CdZn$_{2}$WAs$_{4}$ (I$\bar{4}$2m) / DFT-PBEsol / bulk modulus: 66 GPa
YZnP (P$\bar{6}$m2) / DFT-PBEsol / bulk modulus: 98 GPa
ordered Mg$_{0.25}$Hg$_{0.75}$S (P$\bar{4}$3m) / PET-OMAD-S (machine-learned potential) / bulk modulus: 58 GPa
La$_{2}$CoRhSi$_{6}$ (Amm2) / hybrid DFT (HSE06) / bulk modulus: 128 GPa